compound	case	theory	remark	result
melt-quenched amorphous InGaZnO₄ (quench rate 3 K/ps)	Zn atom (neighbours O at 1.95, 2.01, 2.06, 2.09 and 2.13 Å; nearest metal Ga at 2.97 Å; 4.4 Å from the defect) at interstitial H (charge 0; as H on metal; nearest metals Zn at 1.7 Å, Ga at 2.1 Å, Zn at 2.8 Å, Ga at 3.2 Å and In at 3.4 Å)	LAK on r2SCAN geometries	a learned potential made the glass; this form is never the stable one in HSE06	net s spin on the atom (in its PAW sphere) 0.000 electrons; net p spin on the atom (in its PAW sphere) 0.001 electrons; net d spin on the atom (in its PAW sphere) 0.008 electrons
Ga-Zn-O in the amorphous phase (Ga:Zn at. ratio 1:5)	O atom (neighbours Ga at 1.84 Å (which has 3 O), Zn at 1.92 Å (4 O), Zn at 1.96 Å (4 O); 2.9 Å from the defect) at an O vacancy (charge +1; the missing O was bonded to 1 Ga and 2 Zn; nearest metals Ga at 1.8 Å, Zn at 1.9 Å, Zn at 2.6 Å, Zn at 2.8 Å and Zn at 2.9 Å)	HSE06 on r2SCAN geometries	a learned potential made the glass; this form is never the stable one in HSE06	net s spin on the atom (in its PAW sphere) 0.006 electrons; net p spin on the atom (in its PAW sphere) 0.059 electrons
In-Ga-O in the amorphous phase (In:Ga at. ratio 2:1)	Ga atom (neighbours O at 1.81, 1.82 and 1.84 Å; nearest metal In at 3.20 Å; 1.93 Å from the defect) with the most spin in its sphere at an O vacancy (charge +1; the missing O was bonded to 2 In and 1 Ga; nearest metals Ga at 1.9 Å, In at 2.0 Å, In at 2.7 Å, In at 3.3 Å and In at 3.5 Å)	HSE06 on r2SCAN geometries	a learned potential made the glass; it may ionize in a larger cell; this form is never the stable one in HSE06	net s spin on the atom (in its PAW sphere) 0.061 electrons; net p spin on the atom (in its PAW sphere) 0.082 electrons; net d spin on the atom (in its PAW sphere) 0.011 electrons
In-Zn-O in the amorphous phase (In:Zn at. ratio 1:3)	In atom (neighbours O at 2.07, 2.11, 2.11, 2.14 and 2.44 Å; nearest metal Zn at 2.93 Å; 4.7 Å from the defect) at an O vacancy (charge +1; the missing O was bonded to 2 In and 1 Zn; nearest metals Zn at 1.8 Å, In at 2.2 Å, In at 2.3 Å, Zn at 3.2 Å and Zn at 3.3 Å)	r²SCAN	a learned potential made the glass; it may ionize in a larger cell; this form is never the stable one in HSE06	net s spin on the atom (in its PAW sphere) 0.006 electrons; net p spin on the atom (in its PAW sphere) 0.004 electrons; net d spin on the atom (in its PAW sphere) 0.000 electrons
In-Ga-O in the amorphous phase (In:Ga at. ratio 1:1)	In atom (neighbours O at 2.13, 2.19, 2.22, 2.23, 2.23 and 2.29 Å; nearest metal Ga at 3.09 Å; 4.83 Å from the defect) at an O vacancy (charge +1; the missing O was bonded to 1 In and 2 Ga; nearest metals Ga at 1.7 Å, Ga at 1.7 Å, In at 2.6 Å, In at 3.6 Å and In at 3.9 Å)	HSE06 on r2SCAN geometries	a learned potential made the glass; this form is never the stable one in HSE06	net s spin on the atom (in its PAW sphere) 0.002 electrons; net p spin on the atom (in its PAW sphere) 0.001 electrons; net d spin on the atom (in its PAW sphere) 0.001 electrons
amorphous In-Ga-Zn-O (In:Ga:Zn = 1:2:1)	Zn atom (neighbours O at 1.95, 1.98, 2.01 and 2.04 Å; nearest metal Ga at 3.01 Å; 3.17 Å from the defect) at interstitial H (charge 0; as H on metal; nearest metals Zn at 1.6 Å, Ga at 2.6 Å, Zn at 3.2 Å, Ga at 3.4 Å and In at 3.4 Å)	HSE06 on r2SCAN geometries	a learned potential made the glass; the structure isn't a minimum in HSE06; this form is never the stable one in HSE06	net s spin on the atom (in its PAW sphere) -0.002 electrons; net p spin on the atom (in its PAW sphere) -0.001 electrons; net d spin on the atom (in its PAW sphere) 0.002 electrons
amorphous In-Ga-Zn-O (In:Ga:Zn = 4:2:3)	O atom (neighbours Ga at 1.92 Å (which has 5 O), Zn at 2.01 Å (4 O), In at 2.15 Å (6 O); 2.89 Å from the defect) at an O vacancy (charge +1; the missing O was bonded to 1 In, 1 Ga and 1 Zn; nearest metals In at 1.5 Å, Zn at 2.1 Å, Zn at 2.8 Å, Ga at 3.2 Å and Ga at 3.4 Å)	r²SCAN	a learned potential made the glass; this form is never the stable one in HSE06	net s spin on the atom (in its PAW sphere) 0.006 electrons; net p spin on the atom (in its PAW sphere) 0.052 electrons
amorphous Ga2O3	H atom (nearest O at 1.005 and 2.96 Å; its O has Ga at 1.89 Å (which has 4 O), Ga at 2.05 Å (5 O)) at interstitial H (charge 0; as a hydroxyl; nearest metals Ga at 2.1 Å, Ga at 2.4 Å, Ga at 2.6 Å, Ga at 2.9 Å and Ga at 3.4 Å)	HSE06 on r2SCAN geometries	a learned potential made the glass; this form is never the stable one in HSE06	net s spin on the atom (in its PAW sphere) 0.000 electrons
amorphous In-Ga-Zn-O (In:Ga:Zn = 1:3:2)	Ga atom (neighbours O at 1.78, 1.81 and 1.83 Å; nearest metal In at 2.95 Å; 3.72 Å from the defect) at an O vacancy holding one H (charge 0; as H on metal; the missing O was bonded to 1 In, 1 Ga and 1 Zn; nearest metals Zn at 1.9 Å, In at 2.2 Å, Ga at 2.9 Å, Zn at 3.3 Å and Zn at 3.7 Å)	HSE06 on r2SCAN geometries	a learned potential made the glass; this form is never the stable one in HSE06	net s spin on the atom (in its PAW sphere) 0.030 electrons; net p spin on the atom (in its PAW sphere) 0.068 electrons; net d spin on the atom (in its PAW sphere) 0.018 electrons
amorphous In-Ga-Zn-O (In:Ga:Zn = 10:1:1)	In atom (neighbours O at 2.09, 2.11 and 2.27 Å; nearest metal In at 3.20 Å; 2.19 Å from the defect) with the most spin in its sphere at an O vacancy (charge +1; the missing O was bonded to 3 In and 1 Zn; nearest metals In at 2.2 Å, In at 2.2 Å, Zn at 2.7 Å, In at 2.8 Å and Zn at 3.7 Å)	HSE06 on r2SCAN geometries	a learned potential made the glass; this form is never the stable one in HSE06	net s spin on the atom (in its PAW sphere) 0.170 electrons; net p spin on the atom (in its PAW sphere) 0.087 electrons; net d spin on the atom (in its PAW sphere) 0.002 electrons
In-Ga-O in the amorphous phase (In:Ga at. ratio 1:5)	Ga atom (neighbours O at 1.81, 1.84, 1.85 and 1.86 Å; nearest metal Ga at 2.84 Å; 2.88 Å from the defect) at interstitial H (charge 0; as unbonded H; nearest metals Ga at 2.2 Å, Ga at 2.9 Å, Ga at 3.0 Å, Ga at 3.1 Å and Ga at 3.1 Å)	r²SCAN	a learned potential made the glass; this form is never the stable one in HSE06	net s spin on the atom (in its PAW sphere) -0.001 electrons; net p spin on the atom (in its PAW sphere) -0.002 electrons; net d spin on the atom (in its PAW sphere) 0.001 electrons
amorphous In-Ga oxide (In:Ga = 1:2)	Ga atom (neighbours O at 1.83, 1.86, 1.89 and 1.98 Å; H at 2.11 Å; nearest metal Ga at 3.08 Å; 2.11 Å from the defect) at interstitial H (charge 0; as H on metal; nearest metals Ga at 2.1 Å, Ga at 2.5 Å, In at 2.5 Å, Ga at 2.6 Å and Ga at 3.1 Å)	HSE06 on r2SCAN geometries	a learned potential made the glass; this form is never the stable one in HSE06	net s spin on the atom (in its PAW sphere) -0.007 electrons; net p spin on the atom (in its PAW sphere) -0.003 electrons; net d spin on the atom (in its PAW sphere) 0.009 electrons
amorphous In-Ga-Zn-O (In:Ga:Zn = 2:1:1)	In atom (neighbours O at 2.00, 2.07, 2.12, 2.16 and 2.39 Å; nearest metal In at 3.19 Å; 2.89 Å from the defect) at interstitial H (charge 0; as H on metal; nearest metals Ga at 1.9 Å, Zn at 2.6 Å, Ga at 2.7 Å, Ga at 2.8 Å and In at 2.9 Å)	HSE06 on r2SCAN geometries	a learned potential made the glass; this form is never the stable one in HSE06	net s spin on the atom (in its PAW sphere) -0.001 electrons; net p spin on the atom (in its PAW sphere) -0.002 electrons; net d spin on the atom (in its PAW sphere) 0.000 electrons
In-Zn-O in the amorphous phase (In:Zn at. ratio 1:1)	O atom (neighbours Zn at 1.93 Å (which has 4 O), Zn at 1.95 Å (4 O), Zn at 1.96 Å (3 O), In at 2.29 Å (6 O); 3.34 Å from the defect) at an O vacancy (charge +1; the missing O was bonded to 1 In and 2 Zn; nearest metals Zn at 1.7 Å, Zn at 1.9 Å, In at 2.4 Å, In at 3.4 Å and Zn at 3.6 Å)	LAK on r2SCAN geometries	a learned potential made the glass; it may ionize in a larger cell; this form is never the stable one in HSE06	net s spin on the atom (in its PAW sphere) 0.004 electrons; net p spin on the atom (in its PAW sphere) 0.051 electrons
Ga-Zn-O in the amorphous phase (Ga:Zn at. ratio 5:1)	Ga atom (neighbours O at 1.84, 1.86, 1.87 and 1.95 Å; nearest metal Ga at 2.96 Å; 3.73 Å from the defect) at an O vacancy (charge +1; the missing O was bonded to 3 Ga; nearest metals Ga at 1.7 Å, Ga at 1.8 Å, Ga at 2.3 Å, Ga at 3.4 Å and Ga at 3.4 Å)	HSE06 on r2SCAN geometries	a learned potential made the glass; this form is never the stable one in HSE06	net s spin on the atom (in its PAW sphere) 0.002 electrons; net p spin on the atom (in its PAW sphere) 0.002 electrons; net d spin on the atom (in its PAW sphere) 0.001 electrons
Ga-Zn-O in the amorphous phase (Ga:Zn at. ratio 1:2)	Zn atom (neighbours O at 1.89, 1.92, 2.10, 2.23 and 2.31 Å; nearest metal Ga at 2.78 Å; 6.88 Å from the defect) at an O vacancy holding one H (charge 0; as H on metal; the missing O was bonded to 2 Ga and 1 Zn; nearest metals Zn at 1.6 Å, Ga at 1.8 Å, Zn at 3.0 Å, Ga at 3.0 Å and Zn at 3.4 Å)	r²SCAN	a learned potential made the glass; this form is never the stable one in HSE06	net s spin on the atom (in its PAW sphere) -0.002 electrons; net p spin on the atom (in its PAW sphere) -0.001 electrons; net d spin on the atom (in its PAW sphere) 0.001 electrons
In-Zn-O in the amorphous phase (In:Zn at. ratio 1:5)	O atom (neighbours Zn at 1.97 Å (which has 4 O), Zn at 1.97 Å (4 O), Zn at 1.98 Å (4 O), Zn at 2.02 Å (4 O); 2.38 Å from the defect) at interstitial H (charge 0; as H on metal; nearest metals Zn at 1.7 Å, Zn at 1.7 Å, Zn at 2.6 Å, Zn at 2.8 Å and Zn at 2.9 Å)	HSE06 on r2SCAN geometries	a learned potential made the glass; this form is never the stable one in HSE06	net s spin on the atom (in its PAW sphere) 0.006 electrons; net p spin on the atom (in its PAW sphere) 0.113 electrons
amorphous In-Ga-Zn-O (In:Ga:Zn = 1:3:6)	Zn atom (neighbours O at 1.94, 1.94 and 1.97 Å; nearest metal Ga at 2.62 Å; 5.56 Å from the defect) at an O vacancy holding one H (charge 0; as H on metal; the missing O was bonded to 2 Ga and 2 Zn; nearest metals Zn at 1.8 Å, Zn at 2.2 Å, Ga at 2.7 Å, Ga at 3.1 Å and Ga at 3.4 Å)	r²SCAN	a learned potential made the glass; this form is never the stable one in HSE06	net s spin on the atom (in its PAW sphere) 0.027 electrons; net p spin on the atom (in its PAW sphere) 0.029 electrons; net d spin on the atom (in its PAW sphere) 0.026 electrons
Ga-Zn-O in the amorphous phase (Ga:Zn at. ratio 2:1)	H atom (neighbours Zn at 1.71 Å (which has 3 O), Ga at 1.84 Å (3 O); nearest O at 2.47 and 2.51 Å) at an O vacancy holding one H (charge 0; as H on metal; the missing O was bonded to 2 Ga and 2 Zn; nearest metals Ga at 1.9 Å, Zn at 2.1 Å, Ga at 2.1 Å, Zn at 3.2 Å and Ga at 3.2 Å)	LAK on r2SCAN geometries	a learned potential made the glass; this form is never the stable one in HSE06	net s spin on the atom (in its PAW sphere) 0.021 electrons
amorphous In-Ga-Zn oxide (In:Ga:Zn = 2:1:2)	Ga atom (neighbours O at 1.86, 1.87 and 1.87 Å; nearest metal In at 3.04 Å; 1.59 Å from the defect) with the most spin in its sphere at an O vacancy (charge +1; the missing O was bonded to 2 Ga and 1 Zn; nearest metals Ga at 1.6 Å, Zn at 2.2 Å, Ga at 2.7 Å, Zn at 2.9 Å and Ga at 3.4 Å)	LAK on r2SCAN geometries	a learned potential made the glass; this form is never the stable one in HSE06	net s spin on the atom (in its PAW sphere) 0.125 electrons; net p spin on the atom (in its PAW sphere) 0.117 electrons; net d spin on the atom (in its PAW sphere) 0.002 electrons
amorphous In-Ga-Zn oxide (In:Ga:Zn = 3:2:1)	In atom (neighbours O at 2.06, 2.10, 2.12, 2.18, 2.28 and 2.43 Å; nearest metal Ga at 3.15 Å; 4.6 Å from the defect) at an O vacancy (charge +1; the missing O was bonded to 1 In and 2 Ga; nearest metals In at 2.1 Å, Ga at 2.2 Å, Ga at 2.4 Å, Ga at 3.2 Å and In at 3.8 Å)	LAK on r2SCAN geometries	a learned potential made the glass; this form is never the stable one in HSE06	net s spin on the atom (in its PAW sphere) 0.002 electrons; net p spin on the atom (in its PAW sphere) 0.001 electrons; net d spin on the atom (in its PAW sphere) 0.000 electrons
amorphous In-Ga-Zn-O (In:Ga:Zn = 5:1:6)	O atom (neighbours Zn at 1.99 Å (which has 4 O), In at 2.09 Å (4 O), In at 2.19 Å (5 O), Zn at 2.24 Å (5 O); 2.83 Å from the defect) at an O vacancy (charge +1; the missing O was bonded to 2 In, 1 Ga and 1 Zn; nearest metals Ga at 1.8 Å, In at 2.0 Å, Zn at 2.4 Å, In at 2.7 Å and In at 3.6 Å)	HSE06 on r2SCAN geometries	a learned potential made the glass; this form is never the stable one in HSE06	net s spin on the atom (in its PAW sphere) 0.004 electrons; net p spin on the atom (in its PAW sphere) 0.050 electrons
amorphous In-Ga-Zn-O (In:Ga:Zn = 1:1:4)	Zn atom (neighbours O at 1.88, 1.97, 2.03 and 2.17 Å; H at 1.83 Å; nearest metal Zn at 2.84 Å; 1.83 Å from the defect) at interstitial H (charge 0; as H on metal; nearest metals Zn at 1.8 Å, Zn at 2.1 Å, Ga at 2.4 Å, Zn at 2.4 Å and Zn at 2.9 Å)	r²SCAN	a learned potential made the glass; this form is never the stable one in HSE06	net s spin on the atom (in its PAW sphere) -0.008 electrons; net p spin on the atom (in its PAW sphere) 0.002 electrons; net d spin on the atom (in its PAW sphere) 0.061 electrons
amorphous In-Ga-Zn-O (In:Ga:Zn = 3:1:2)	O atom (neighbours Ga at 1.82 Å (which has 4 O), Zn at 2.02 Å (4 O), In at 2.12 Å (5 O); 2.85 Å from the defect) at an O vacancy (charge +1; the missing O was bonded to 1 In, 1 Ga and 2 Zn; nearest metals Zn at 2.1 Å, Zn at 2.1 Å, In at 2.5 Å, Ga at 2.9 Å and Ga at 3.2 Å)	r²SCAN	a learned potential made the glass; it may ionize in a larger cell; this form is never the stable one in HSE06	net s spin on the atom (in its PAW sphere) 0.004 electrons; net p spin on the atom (in its PAW sphere) 0.019 electrons